{"compound": "MoTiGaC", "space_group": "P-3m1", "method": "PET-OMat-S (machine-learned potential)", "formation energy from the elements [eV/atom]": -0.5}
{"compound": "Sc2Ti2O7", "space_group": "Fd-3m", "system": "at 8 GPa", "method": "rigid-ion Morse (force field)", "volume [A^3/atom]": 11}
{"compound": "C14H10P2", "space_group": "#14", "method": "r2SCAN+D3(BJ)-ATM", "formation energy from the elements [eV/atom]": 0.0}
{"compound": "In2BiAs", "space_group": "#115", "system": "lattice parameters set to In2BiSb values", "method": "GGA-PBEsol", "Voigt–Reuss–Hill shear modulus [GPa]": 16.86, "Young's modulus (Voigt–Reuss–Hill average) [GPa]": 41.65, "elastic stiffness coefficient c11 [GPa]": 50.88, "elastic stiffness coefficient c12 [GPa]": 9.67, "elastic stiffness coefficient c13 [GPa]": 18.00, "elastic stiffness coefficient c33 [GPa]": 42.53}
{"compound": "RhPt5Cu4", "space_group": "#123", "method": "PET-OMat-S (machine-learned potential)", "Voigt–Reuss–Hill shear modulus [GPa]": 68.71, "Young's modulus (Voigt–Reuss–Hill average) [GPa]": 184.3, "elastic stiffness coefficient c11 [GPa]": 319.9, "elastic stiffness coefficient c12 [GPa]": 123.4, "elastic stiffness coefficient c13 [GPa]": 160.3, "elastic stiffness coefficient c33 [GPa]": 227.4}
{"compound": "TaNi7", "space_group": "Fm-3m", "method": "optB86b-vdW", "remark": "doubtful: it includes the strain energy of another functional's geometry", "formation energy from the elements [eV/atom]": -0.1}
{"compound": "RuPt2NiAl4", "space_group": "#65", "system": "biaxially strained by +1% in the (010) plane", "method": "r²SCAN", "longest Ru–X distance (X = first-shell neighbor) [Å]": 3.101, "ε⊥ (normal to the (010) plane) [%]": -1.498}
{"compound": "Sc6Ru3Pd2", "space_group": "#71", "method": "r2SCAN+SOC", "formation energy from the elements [eV/atom]": -0.7}
{"compound": "HgRu2P", "space_group": "#63", "method": "GGA-PBEsol", "near-Fermi-level density of states (DOS, window half-width ≈ 0.2 eV) [states/eV per atom]": 0.760}
{"compound": "V4Mo", "space_group": "#166", "method": "PET-OMat-S (machine-learned potential)", "lowest Γ-point phonon frequency excluding acoustic modes (imaginary reported as negative) [cm^-1]": 177.2}
{"compound": "SeO3", "space_group": "Cmcm", "system": "at 4 GPa", "method": "OFR2", "electron effective mass [mₑ]": 0.56}
{"compound": "Ta2MnOs", "space_group": "#123", "method": "r²SCAN", "formation energy from the elements [eV/atom]": -0.3}